Calculations on a sheet of ZrTe3 (space group P21/m) (1 layer) with HSE06+D3(BJ) yield a density of states within about 0.2 eV of the Fermi energy of 0.221 states/eV per atom.

Calculations on Sn$_4$Au$_5$ (space group I4/m, tetragonal) with HSE12 yield a density of states within about 0.2 eV of the Fermi energy of 0.334 states/eV per atom.

Calculations on the (11$\bar{2}$0) Nb$_4$B$_2$SnGe surface (space group P$\bar{6}$m2, hexagonal) (4.9 Å film) with HSE06 (remark: doubtful) yield a density of states within about 0.2 eV of the Fermi energy of 0.315 states/eV per atom.

Calculations on the (1 1 0) Ag$_2$ScY$_3$ surface (space group P4/mmm, tetragonal) (5.0 Å film) with HSE03 yield a density of states within about 0.2 eV of the Fermi energy of 0.983 states/eV per atom.

With HISS, we obtain for the (1 1 0) Zn$_2$Ca$_3$Sr surface (space group P4mm, tetragonal) (10.5 Å film) (remark: doubtful) a density of states within about 0.2 eV of the Fermi energy of 0.784 states/eV per atom.

Calculations on the (0 0 1) rock salt ScAs surface (space group Fm$\bar{3}$m, cubic) (8.1 Å film) with LDA yield a density of states within about 0.2 eV of the Fermi energy of 0.133 states/eV per atom.

With WC, we obtain for Zn$_3$TiZr$_2$ (space group P4/mmm, tetragonal) a density of states within about 0.2 eV of the Fermi energy of 0.351 states/eV per atom.

Calculations on a free-standing 2D crystal of Mo$_3$WTaS$_{10}$ (space group Cm, monoclinic) (1 layer) with LDA yield a density of states within about 0.2 eV of the Fermi energy of 0.262 states/eV per atom.